First-principles data

Task: estimate the DFT-r2SCAN result for LiCrHfS4 (Imma).
Answer: energy separation to the next valence band of the same spin 0.00 eV

Task: estimate the r2SCAN+U result for AgZnNi2F8 (C2/m).
Answer: energy separation to the next valence band of the same spin 0.20 eV

Task: estimate the r2SCAN+rVV10 result for C14H14CuN8O12 (P-1).
Answer: energy separation to the next valence band of the same spin 0.22 eV and magnitude of the VBM offset between spin channels 0.14 eV

Q: What does DFT-r2SCAN give for TlCeP2S6 (P21/c)?
A: The energy separation to the next valence band of the same spin is 0.00 eV and the magnitude of the VBM offset between spin channels is 0.84 eV.

Task: estimate the r2SCAN+U result for Mn2InO5 (Pbam).
Answer: energy separation to the next valence band of the same spin 0.29 eV

Task: estimate the r2SCAN+U+rVV10 result for CoRe2O8·4H2O (P-1).
Answer: energy separation to the next valence band of the same spin 0.07 eV and magnitude of the VBM offset between spin channels 0.37 eV

Task: estimate the DFT-r2SCAN result for TiV2Se4 (Fdd2).
Answer: energy separation to the next valence band of the same spin 0.01 eV

Task: estimate the DFT-r2SCAN result for K2RhS2 (Immm).
Answer: energy separation to the next valence band of the same spin 0.02 eV

Q: What does DFT-r2SCAN give for Tl2HgNp3O12 (C2/m)?
A: The energy separation to the next valence band of the same spin is 0.40 eV and the magnitude of the VBM offset between spin channels is 0.36 eV.

Task: estimate the DFT-r2SCAN result for LiCrHfSe4 (P2/m).
Answer: energy separation to the next valence band of the same spin 0.01 eV

Task: estimate the r2SCAN+U+rVV10 result for Rb2FeSnBr6 (Immm).
Answer: energy separation to the next valence band of the same spin 0.32 eV

Q: What does r2SCAN+U give for NiMoO4 (Cmcm)?
A: The energy separation to the next valence band of the same spin is 0.04 eV.

Task: estimate the r2SCAN+U result for RbNa2CrO4 (I-42m).
Answer: energy separation to the next valence band of the same spin 2.37 eV

Q: What does r2SCAN+rVV10 give for NaTl2USe4 (P2/m)?
A: The energy separation to the next valence band of the same spin is 0.41 eV.

Q: What does r2SCAN+U give for RbMnCrF6 (P312)?
A: The energy separation to the next valence band of the same spin is 0.00 eV and the magnitude of the VBM offset between spin channels is 2.98 eV.

Q: What does r2SCAN+U+rVV10 give for CsFeH3CP2O10 (P21/c)?
A: The energy separation to the next valence band of the same spin is 0.00 eV.